Calculated properties

With a mean-field microkinetic model on optB88-vdW//rev-vdW-DF2 (worse than guessing on published processes), we obtain for thermal ALD of MoSi2 on Si-terminated hexagonal MoSi2(10-11) from MoOCl4, then SiHCl3, then H2 (doses: 10 Pa for 2 s then 100 Pa for 10 s then 100 Pa for 10 s, with 5 s purges) (remark: this model missed its lab check; some by-products' volatility is assumed; saturation is unsure, as dense layers rebuild the surface; etching; that may be false, as this functional puts deposition too far uphill; the amount may depend on the film's assumed reach) a net Mo growth per cycle at 300 °C of -0.85 atoms/nm², a net Si growth per cycle at 300 °C of -1.7 atoms/nm², a net Mo growth per cycle at 400 °C of -5.0 atoms/nm² and a net Si growth per cycle at 400 °C of -10 atoms/nm².
Calculations on thermally activated (plasma-free) ALD of Mo$_{5}$Si$_{3}$ on Mo$_{5}$Si$_{3}$(110) with Si termination, exposures in the order MoOCl$_{4}$, SiCl$_{4}$, H$_{2}$ (doses: 10 Pa for 2 s then 100 Pa for 10 s then 100 Pa for 10 s, with 5 s purges) with a mean-field microkinetic model on rev-vdW-DF2 (worse than guessing on published processes) (remark: this model missed its lab check; saturation is unsure, as dense layers rebuild the surface; no growth of Mo5Si3, with solid SiO2 favoured; that may be false, as this functional puts deposition too far uphill) yield a net Mo growth per cycle at 400 °C of 0.00 atoms/nm² and a net Si growth per cycle at 400 °C of 0.00 atoms/nm².
Calculations on thermal ALD of Mo on Mo(111) from MoCl4, then B2H6 (doses: 10 Pa for 2 s then 100 Pa for 10 s, with 5 s purges) with a mean-field microkinetic model on rev-vdW-DF2 (worse than guessing on published processes) (remark: this model missed its lab check; saturation is unsure, as dense layers rebuild the surface; self-limited growth, with solid MoB2 favoured) yield a net Mo growth per cycle at 200 °C of 0.30 atoms/nm².
Calculations on thermal atomic layer deposition of Mo$_{2}$N from Mo(C$_{6}$H$_{6}$)$_{2}$ followed by H$_{2}$ and then NH$_{3}$ on the Mo/N-terminated (001) surface of β-Mo$_{2}$N (doses: 10 Pa for 2 s then 100 Pa for 10 s then 100 Pa for 10 s, with 5 s purges) with a mean-field microkinetic model on r2SCAN+rVV10//rev-vdW-DF2 (worse than guessing on published processes) (remark: this model missed its lab check; the model lacks some of a nitride's states, so a lack of growth may be false; the model has no sink for the precursor's carbon, so any that stays limits growth; saturation is unsure, as dense layers rebuild the surface; no growth of Mo2N; that may be false, as this functional puts deposition too far uphill; the lack of growth may be false, as a ligand can't leave in the model) yield a net Mo growth per cycle at 100 °C of 0.00 atoms/nm², a net N growth per cycle at 100 °C of 0.00 atoms/nm², a net Mo growth per cycle at 200 °C of 0.00 atoms/nm², a net N growth per cycle at 200 °C of 0.00 atoms/nm², a net Mo growth per cycle at 300 °C of 0.00 atoms/nm² and a net N growth per cycle at 300 °C of 0.00 atoms/nm².